DFT results

crystal & symmetry & experiment & functional & result \\
\hline
Sc$_{13}$Mg$_{3}$ & Amm2 & - & r2SCAN & density of states at the Fermi level 1.00 per eV per atom \\
K2ReO4 & C2/m & - & r2SCAN & electron effective mass m$_{n}$* (density of states) 7.0 m0; conduction band effective density of states N$_{c}$ at room temperature 4.7e+20 cm⁻³; spacing of the two lowest conduction bands in the spin channel of the CBM 0.00 eV; m$_{h}$ 9.8 m0; density of states effective mass of holes 8.7 m0; effective density of states for holes at room temperature 6.5e+20 cm⁻³ \\
Ca$_{2}$AsPO$_{7}$ & Cm & - & r2SCAN & mean Ca Bader volume 12.3 Å^3; mean As Bader volume 7.4 Å^3; mean P Bader volume 2.8 Å^3; mean O Bader volume 16.5 Å^3 \\
MgPd$_{5}$Au$_{2}$ & Pbam & - & r2SCAN & electric field gradient V$_{zz}$ at Mg 0.22 ×10²¹ V/m²; EFG asymmetry parameter η at the Mg site 0.58; Mg quadrupolar coupling magnitude 1.05 MHz; maximum magnesium nuclear quadrupole resonance (NQR) frequency 0.297 MHz \\
LaGa$_{3}$SnS$_{7}$ & P2$_{1}$/c & - & r2SCAN shifted to the HSE06 gap & n(589 nm) at 55° from c 2.59; n (E ∥ b, λ = 589 nm) 2.63; refractive index at 589 nm for light polarized at 23° to a 2.66 \\
C15H13Cl2NOS & P-1 & - & r2SCAN+rVV10 & m$_{e}$* at 10° from [11$\bar{1}$] 1.8 m0; m$_{e}$* at 28° from [101] 3.9 m0; effective mass of electrons (25° from the normal to the a–c plane) 9.1 m0 \\
B & P42/nnm & density = 2.31 g/cm³ (α-tetragonal, possibly impurity-stabilised) & r2SCAN & crystallographic density D$_{x}$ 2.33 g/cm^3 \\
Pd$_{6}$Au$_{5}$Sn & Immm & - & r2SCAN & average volume per atom 16.4 Å3/atom \\
SrInAl & Ima2 & - & r2SCAN & optical reflectivity R at 450 nm 61 %; optical reflectivity R at 550 nm 63 %; optical reflectivity R at 633 nm 57 %; optical reflectivity R at 650 nm 57 % \\
ScZrSi2 & Amm2 & - & r2SCAN & electric field gradient V$_{zz}$ at Sc 0.48 ×10²¹ V/m²; EFG asymmetry parameter η at the Sc site 0.18; Sc quadrupolar coupling magnitude 2.53 MHz; maximum scandium nuclear quadrupole resonance (NQR) frequency 0.541 MHz; electric field gradient V$_{zz}$ at Zr 1.49 ×10²¹ V/m²; EFG asymmetry parameter η at the Zr site 0.19 \\
CaMgZn$_{2}$Al & I$\bar{4}$m2 & - & r2SCAN & bare Drude plasma energy 6.38 eV; unscreened plasma energy (minimum over polarisation directions) 6.26 eV; energy of the lowest plasmon mode 12.11 eV; Q$_{LSP}$ (−ε′/ε″) at 633 nm 0.34; solar absorptivity of the opaque material 31 %; daylight transmittance of a 10 nm film 23 % \\
Sr2HfZrO6 & Fm-3m & - & r2SCAN & elastic constant C$_{11}$ 354 GPa; elastic constant C$_{12}$ 78.6 GPa; elastic constant C$_{44}$ 83.2 GPa \\